Simulation summary

1. hafnia [P4<sub>2</sub>/nmc, no. 137], arsenic incorporated on the oxygen sublattice: HSE06 hybrid DFT nearest-neighbour distance d<sub>NN</sub> of As (neighbour: Hf), charge -1 2.45 Å, As off-site displacement, q = -1 0.44 Å
2. cubic boron phosphide, oxygen incorporated on the phosphorus sublattice, charge +1, no free-carrier scattering, 1e20 defects/cm³: PBEsol (partly with r2SCAN force constants) + T-matrix and Boltzmann transport (remark: the same calculation in r2SCAN missed its lab check on dopants that give free carriers) lattice thermal conductivity at 300 K with defect scattering from the mass difference only 404 W m⁻¹ K⁻¹, LTC at 300 K with the defect modelled solely by changes in interatomic force constants 196 W m⁻¹ K⁻¹
3. CHNH<sub>2</sub>* dissociation to CNH<sub>2</sub>* + H* at the (111) surface of nickel: harmonic transition-state theory on RPBE//rev-vdW-DF2 200 °C forward rate constant, log10(k/s⁻¹) 13.0, 300 °C forward rate constant, log10(k/s⁻¹) 13.1, 400 °C forward rate constant, log10(k/s⁻¹) 13.1, base-10 logarithm of the per-site reverse rate constant in s⁻¹ at 300 °C and unit coverages 4.7
4. amorphous In-Ga-Zn-O (In:Ga:Zn = 1:4:1), O atom (bonded to 2 In and 1 Ga at 1.89 to 2.20 Å), defect-free, quenched sample 2: HSE06 on r2SCAN geometries (remark: such values missed their lab check; a learned potential made the glass) electric quadrupole coupling constant C_Q of the O-17 nucleus 5.39 MHz
5. gas-phase dissociative ionization e⁻ + Si(O)Me2 → Si(O)Me⁺ + CH3 + 2 e⁻: ωB97M-V//ωB97X-D3(BJ) (remark: not checked against measurements) thermochemical threshold at 0 K 11.76 eV
6. amorphous In-Ga-Zn-O (In:Ga:Zn = 5:1:6), In atom (bonded to 5 O; 2.16 Å from the defect) at an O vacancy holding one H (charge -1; as H on metal; the missing O was bonded to 3 In; nearest metals In at 1.9 Å, In at 2.2 Å, In at 2.4 Å, In at 2.5 Å and Ga at 3.6 Å): LAK on r2SCAN geometries (remark: such values missed their lab check, which had only other elements; a learned potential made the glass; it may ionize in a larger cell; metals trap two of the electrons, and in HSE06 such forms are almost never as stable as charge +1; includes a lasting rearrangement of the glass) C_Q (e²qQ/h) of ¹¹⁵In -202 MHz
7. B-doped wurtzite GaN with B on 8.33% of cation sites, (0001) film at +3% biaxial strain, one quasi-random Ga44B4N48 cell, uniform polarization reversal through the layered hexagonal structure: HSE06 on r2SCAN+rVV10 geometries (remark: not checked against measurements) energy barrier for polarization reversal 386.5 meV per formula unit
8. α-Al<sub>2</sub>O<sub>3</sub> (0001) (hydroxylated, bridging OH: 15.3 nm⁻²), O atom (in a molecule with no bond to the surface; bonded to C; accepting 2 H bonds from O) of intact adsorbed acetic acid, coverage 0.73 per nm²: PBEsol ΔSCF on r2SCAN+rVV10 geometries O 1s XPS peak position on a binding-energy scale zeroed at the adsorbate-free surface's vacuum level and calibrated with one measured line 536.69 eV, E<sub>B</sub>(O 1s) − E<sub>B</sub>(substrate O 1s) 2.35 eV
9. zinc blende indium(III) phosphide [F-43m, no. 216], phosphorus interstitial, in its lowest form at each charge: HSE06 hybrid DFT (remark: it may have changed its form) charge transition level ε(0/-1) relative to the VBM at +2% biaxial strain in the (001) plane, most favorable defect orientation 1.087 eV
10. single Cu adatom at an A-type step on Cu(111) with 50% Ru in the edge row, at every other site: transition-state theory on PBEsol (remark: the same calculation in r2SCAN+rVV10 missed its lab check on barriers; the added element's arrangement is assumed; only a scale, as the barrier is under 3 kT) terrace hopping rate per path at 100 °C 1e+11 s⁻¹, terrace hopping rate per path at 250 °C 2.4e+11 s⁻¹, terrace hopping rate per path at 400 °C 3.9e+11 s⁻¹
11. rhodium metal [Fm-3m, no. 225], isolated 2.28 nm thick (100) slab, 12 atomic layers: r2SCAN meta-GGA relaxed interlayer distance between layers 1 and 2 from the top 1.822 Å, relaxed interlayer distance between layers 2 and 3 from the top 1.907 Å, relaxed interlayer distance between layers 3 and 4 from the top 1.914 Å
12. elementary step Ru(CO)<sub>2</sub>* → Ru(CO)* + CO* on Ru(0001) at an O precoverage of 11.8 nm⁻², 1.02 nm² cell: rev-vdW-DF2 (remark: the barrier may be too high, as the path starts above the reactants' lowest state; the saddle has no imaginary mode on a rigid slab; the barrier may be too low, as DFT didn't follow the whole path) r(Ru···C) of the scissile bond in the transition structure 2.82 Å, transition-state net Bader charge of the adsorbate 0.49 e, ZPE(TS) − ZPE(reactant state) -0.03 eV
13. amorphous Ga-Zn mixed oxide with a molar Ga-to-Zn ratio of 1:2, O atom (neighbours Ga at 1.86 Å (which has 3 O), Zn at 2.01 Å (4 O), Zn at 2.02 Å (4 O), Zn at 2.05 Å (4 O); 3.18 Å from the defect) at an O vacancy (charge +1; the missing O was bonded to 3 Ga; nearest metals Ga at 1.6 Å, Ga at 1.9 Å, Ga at 2.4 Å, Zn at 3.5 Å and Zn at 3.7 Å): LAK on r2SCAN geometries (remark: not checked against measurements; a learned potential made the glass; this form is never the stable one in HSE06) isotropic ¹⁷O hyperfine constant a<sub>iso</sub> -49.4 MHz, oxygen-17 principal hyperfine parameter A of smallest magnitude -33.5 MHz, ¹⁷O hyperfine principal value (intermediate in magnitude) -34.2 MHz, principal ¹⁷O hyperfine coupling constant of largest magnitude -80.6 MHz
14. elementary step MoO<sub>2</sub>* + * → MoO* + O* on Mo<sub>3</sub>Si(110) with Si termination: r2SCAN+rVV10//rev-vdW-DF2 (remark: this method puts whole depositions too far uphill) reaction energy for separately adsorbed reactants and products 0.90 eV
15. W_Si defect 2.6 Å beneath the Si-terminated MnP-type RhSi(011) surface, axes b < a < c: RPBE on rescaled rev-vdW-DF2 geometries (remark: the same calculation in rev-vdW-DF2 missed its lab check on pure metals; a whole plane shifted sideways, so it may depend on the slab's size; reference state: a whole plane shifted sideways, so it may depend on the slab's size) energy change on moving the impurity to this site from an equivalent site 4.2 Å below the surface -0.56 eV
16. F-43m GaAs with [Bi_As] = 1.4×10²¹ cm⁻³ (6.25% of As sites), periodic array of neutral dopants, at the undoped r2SCAN lattice, no spin-orbit coupling: LAK on r2SCAN geometries (remark: not checked against measurements) computed undoped host band gap 1.404 eV, computed E<sub>g</sub> between filled and empty bands (doped supercell, sampled k-points) 1.261 eV
17. gas-phase reaction Al(C2H5)2(hfac) → AlH(C2H5)(hfac) + C2H4, hfac: hexafluoroacetylacetonate: r2SCAN+rVV10//PBE0-D3(BJ) (remark: the same calculation in ωB97M-V missed its lab check on main-group barriers) single-step activation enthalpy at 298 K 197.3 kJ/mol
18. α-cristobalite SiO2(101) with 4.9 single silanols per nm², Cl atom (in C2H5Cl3Ta; bonded to Ta; accepting an H bond from O; one of 3 alike) of the adsorbed product of the step O-TaCl4* + BEt3 → O-TaEtCl3* + BEt2Cl (earlier: TaCl5 binds at O-H and loses Cl as HCl), coverage 0.61 per nm²: PBEsol ΔSCF on r2SCAN+rVV10 geometries (remark: its lab check passed, but had no case like this; the product may have lower forms) Cl 2p3/2 XPS peak position on a binding-energy scale zeroed at the adsorbate-free surface's vacuum level and calibrated with one measured line 204.93 eV
19. B2(ads) → 2 B(ads) on mixed-terminated (Al/Ni) NiAl(110): harmonic transition-state theory on r2SCAN+rVV10//rev-vdW-DF2 (remark: the same calculation in rev-vdW-DF2 missed its lab check on barriers; the surface itself rearranges; the saddle has no imaginary mode on a rigid slab) 200 °C forward rate constant, log10(k/s⁻¹) 0.6, 300 °C forward rate constant, log10(k/s⁻¹) 2.8, 400 °C forward rate constant, log10(k/s⁻¹) 4.3
20. Cl interstitial in amorphous In-Ga-Zn-O (In:Ga:Zn = 2:1:2), mean over sites, Fermi level at the conduction band minimum, against ½Cl2: HSE06 hybrid DFT (remark: a learned potential made the glass; not checked against measurements) energy of formation for charge state -1 -0.61 eV
21. 4H-SiC(0001) with each outermost Si capped by one OH, Cl atom (bonded to Al; accepting an H bond from O) of intact adsorbed AlMe2Cl, coverage 1.02 per nm²: PBEsol ΔSCF on r2SCAN+rVV10 geometries (remark: its lab check passed, but had no case like this; an idealized termination) Cl 2p3/2 XPS peak position on a binding-energy scale zeroed at the adsorbate-free surface's vacuum level and calibrated with one measured line 203.27 eV
22. a-InGaZnO<sub>4</sub> (low density, 5.24 g/cc), In atom (neighbours O at 2.06, 2.12, 2.12, 2.13 and 2.21 Å; H at 2.14 Å; nearest metal Zn at 3.03 Å; 2.14 Å from the defect) at an O vacancy holding two H (charge +1; as two H on metals; the missing O was bonded to 2 In and 2 Zn; nearest metals In at 2.0 Å, In at 2.2 Å, Zn at 2.2 Å, Zn at 2.3 Å and Ga at 3.4 Å): LAK on r2SCAN geometries (remark: a learned potential made the glass; the isotropic part lacks core polarization; this form is never the stable one in HSE06) A<sub>iso</sub>(¹¹⁵In) -52.5 MHz, smallest-magnitude eigenvalue of the In-115 hyperfine matrix -50.8 MHz, ¹¹⁵In hyperfine interaction along the principal axis of second-strongest coupling -52.9 MHz, principal ¹¹⁵In hyperfine coupling constant of greatest magnitude -53.8 MHz
23. amorphous In-Ga-Zn-O (In:Ga:Zn = 1:1:4), nearest metal to an H on metal at an O vacancy holding one H (charge +1): HSE06 on r2SCAN geometries (remark: such values missed their lab check; a learned potential made the glass; some sites include a lasting rearrangement of the glass) maximum absolute ⁷¹Ga quadrupolar coupling constant C_Q among 5 sites where that atom is Ga 32.7 MHz, 1σ spread of the ⁷¹Ga NQCC (C_Q, absolute value) across 5 Ga-occupied sites 8.4 MHz
24. He + Cs system (two neutral atoms in free space), lowest electronic state found, relative to the separate atoms: scalar-relativistic MP2 (remark: not checked against measurements) interaction energy at a separation of 0.4 Å 487.4 eV, interaction energy at a separation of 0.45 Å 367.4 eV, interaction energy at a separation of 0.5 Å 283.3 eV, interaction energy at a separation of 0.6 Å 174.1 eV, interaction energy at a separation of 0.7 Å 109.8 eV, interaction energy at a separation of 0.8 Å 71.30 eV